First-principles data

At the DFT (r2SCAN) level, LuScMn2Ru2Si4 (C222, No. 21) shows a Poisson's ratio (Hill average) of 0.272, a longitudinal speed of sound in a polycrystal of 6.160 km/s, a transverse speed of sound in a polycrystal of 3.450 km/s and an elastic Debye temperature of 457.9 K. At the PET-OMAD-S (machine-learned potential) level, Ta3Pt (Pm-3n, No. 223) shows a Poisson's ratio (Hill average) of 0.309, a longitudinal speed of sound in a polycrystal of 4.431 km/s, a transverse speed of sound in a polycrystal of 2.329 km/s and an elastic Debye temperature of 302.4 K. At the hybrid DFT (HSE06) level, wolfram shows a Poisson's ratio (Hill average) of 0.299, a longitudinal speed of sound in a polycrystal of 5.243 km/s, a transverse speed of sound in a polycrystal of 2.805 km/s and an elastic Debye temperature of 371.6 K. In experiments on it, the Poisson's ratio is 0.284 (bcc, 293 K), the longitudinal speed of sound is 5320 m/s (293 K), the transverse speed of sound is 2.89 km/s (ultrasonic) and the Debye temperature is 400 K (low-temperature value). At the DFT (r2SCAN) level, K2MnH6 (Fm-3m) shows a Poisson's ratio (Hill average) of 0.264, a longitudinal speed of sound in a polycrystal of 4.177 km/s, a transverse speed of sound in a polycrystal of 2.367 km/s and an elastic Debye temperature of 320.2 K. At the DFT (PBEsol) level, HfVMnSi2 (C2/m) shows a Poisson's ratio (Hill average) of 0.300, a longitudinal speed of sound in a polycrystal of 5.945 km/s, a transverse speed of sound in a polycrystal of 3.175 km/s and an elastic Debye temperature of 436.6 K. At the DFT (PBEsol) level, Mo2Co3Pt4 (C2/m, No. 12) shows a Poisson's ratio (Hill average) of 0.293, a longitudinal speed of sound in a polycrystal of 5.366 km/s, a transverse speed of sound in a polycrystal of 2.904 km/s and an elastic Debye temperature of 405.6 K. At the DFT (PBEsol) level, Ba3InO (Pm-3m, No. 221) shows a Poisson's ratio (Hill average) of 0.292. According to DFT (r2SCAN), Fe2Co3Ir7 (Cmmm, No. 65) has a Poisson's ratio (Hill average) of 0.294, a longitudinal speed of sound in a polycrystal of 5.041 km/s, a transverse speed of sound in a polycrystal of 2.721 km/s and an elastic Debye temperature of 383.0 K.